DFT results

MgCuP [P4/nmm] by DFT (PBEsol) → lowest ω_opt(Γ) (< 0 if imaginary) 123.2 cm⁻¹
ReAlPb [No. 129] by DFT (PBEsol) → lowest ω_opt(Γ) (< 0 if imaginary) 46.26 cm⁻¹
half-Heusler NbFeBi [F-43m] by DFT (r2SCAN) → lowest ω_opt(Γ) (< 0 if imaginary) 179.9 cm⁻¹, average κL at 300 K 20.90 W m-1 K-1, isotopically pure lattice thermal conductivity κ_pure at 300 K, averaged over x, y and z 20.93 W m-1 K-1
Cu2ZnGeTe3S [No. 8], +3.6% axial strain along [010] at fixed cross-section by DFT (PBEsol) → lowest ω_opt(Γ) (< 0 if imaginary) 58.50 cm⁻¹
1T-ZrTe2 [P-3m1], +2% uniaxial strain along [11-20] by r²SCAN+D3(BJ) → lowest ω_opt(Γ) (< 0 if imaginary) 104.1 cm⁻¹
In3AlP4 [No. 160], lattice fixed to that of In3AlAs4 by DFT (r2SCAN) → lowest ω_opt(Γ) (< 0 if imaginary) 49.53 cm⁻¹
fluorine [No. 12], P = 3 GPa by r²SCAN+D3(BJ) → lowest ω_opt(Γ) (< 0 if imaginary) 121.6 cm⁻¹
BaCaAs2 [P-6m2] by DFT (r2SCAN) → lowest ω_opt(Γ) (< 0 if imaginary) 98.81 cm⁻¹
CaSc2TiO6 [No. 148] by SevenNet-0 (machine-learned potential) → lowest ω_opt(Γ) (< 0 if imaginary) 122.2 cm⁻¹
YCoAl5 [P4/mmm] by MACE-MPA-0 (machine-learned potential) → lowest ω_opt(Γ) (< 0 if imaginary) 150.6 cm⁻¹
BiPO4 [Cmcm] by r²SCAN+D4 → lowest ω_opt(Γ) (< 0 if imaginary) -37.26 cm⁻¹, average high-frequency dielectric constant 3.953, long-wavelength index of refraction (isotropic average) 1.988
In5AlP4Sb2 [No. 156] by DFT (PBEsol) → lowest ω_opt(Γ) (< 0 if imaginary) 24.38 cm⁻¹
AgCNS [No. 15], P = 4 GPa by DFT (r2SCAN) → lowest ω_opt(Γ) (< 0 if imaginary) 30.55 cm⁻¹, average high-frequency dielectric constant 5.014, long-wavelength index of refraction (isotropic average) 2.239
Y2Rh2Cu [No. 71] by DFT (r2SCAN) → lowest ω_opt(Γ) (< 0 if imaginary) 100.7 cm⁻¹
MnGa2S4 [I-4] by hybrid DFT (HSE06) → lowest ω_opt(Γ) (< 0 if imaginary) 105.3 cm⁻¹
WInO4 [Cmmm], +2% biaxial strain in the (001) plane by PET-MAD-S 1.6 (machine-learned potential) → lowest ω_opt(Γ) (< 0 if imaginary) 121.0 cm⁻¹
NaInTe2 [No. 5] by DFT (PBEsol) → lowest ω_opt(Γ) (< 0 if imaginary) 43.58 cm⁻¹
MgHf3C4 [No. 221] by MACE-MPA-0 (machine-learned potential) → lowest ω_opt(Γ) (< 0 if imaginary) 124.2 cm⁻¹
In5PSb4 [I-4] by SevenNet-0 (machine-learned potential) → lowest ω_opt(Γ) (< 0 if imaginary) 45.58 cm⁻¹
CsLiMgO2 [No. 12] by DFT (PBEsol) → lowest ω_opt(Γ) (< 0 if imaginary) 34.65 cm⁻¹
magnesium thiogallate [No. 111] by DFT (r2SCAN) → lowest ω_opt(Γ) (< 0 if imaginary) 107.8 cm⁻¹
LiMg2NTe [No. 123] by DFT (PBEsol) → lowest ω_opt(Γ) (< 0 if imaginary) 141.9 cm⁻¹, average κL at 300 K 5.952 W m-1 K-1, in-plane (⊥ c) lattice thermal conductivity at 300 K 6.822 W m-1 K-1, lattice thermal conductivity κL along c at 300 K 4.213 W m-1 K-1, isotopically pure lattice thermal conductivity κ_pure at 300 K, averaged over x, y and z 6.212 W m-1 K-1
Co4PtAl5 [No. 123] by hybrid DFT (HSE06) → lowest ω_opt(Γ) (< 0 if imaginary) 58.33 cm⁻¹
ScZn2Ga [No. 123] by DFT (PBEsol) → lowest ω_opt(Γ) (< 0 if imaginary) 116.2 cm⁻¹, phonon-limited basal-plane resistivity at 300 K 16.34 μΩ·cm, phonon-induced electrical resistivity in the c direction at 300 K 15.27 μΩ·cm, dimensionless electron–phonon coupling λel-ph 0.491, conduction-electron mean free path at 300 K 6.151 nm
ScGaWO6 [P-31c], on the lattice of ScInWO6 by MACE-MPA-0+D3(BJ) (machine-learned potential) → lowest ω_opt(Γ) (< 0 if imaginary) 58.25 cm⁻¹
PBiO5 [C2/c] by DFT (r2SCAN) → lowest ω_opt(Γ) (< 0 if imaginary) 72.60 cm⁻¹, average high-frequency dielectric constant 4.091, long-wavelength index of refraction (isotropic average) 2.023
HfZnIn2 [No. 123] by DFT (PBEsol) → lowest ω_opt(Γ) (< 0 if imaginary) 104.2 cm⁻¹
CuGeAs2 [No. 122] by hybrid DFT (HSE06) → lowest ω_opt(Γ) (< 0 if imaginary) 70.63 cm⁻¹
InAl3Sb2As2 [No. 8], (010)-plane biaxial strain: -0.8% by PET-MAD-S 1.6+D3(BJ) (machine-learned potential) → lowest ω_opt(Γ) (< 0 if imaginary) 37.98 cm⁻¹
Y2O2BrI [No. 99] by rVV10 → lowest ω_opt(Γ) (< 0 if imaginary) 61.10 cm⁻¹
Cd3HgS2Te2 [No. 156] by DFT (PBEsol) → lowest ω_opt(Γ) (< 0 if imaginary) 18.95 cm⁻¹
Ti3MoSi2 [No. 42], +1% [010] uniaxial strain by hybrid DFT (HSE06) → lowest ω_opt(Γ) (< 0 if imaginary) 169.4 cm⁻¹